PBEsol predicts that Ag5Li3 (P4/mmm) has a mean atomic volume of 17.0 Å3/atom.
AM05 predicts that ZrNiCuSi2 (I-4m2) has a mean atomic volume of 13.7 Å3/atom.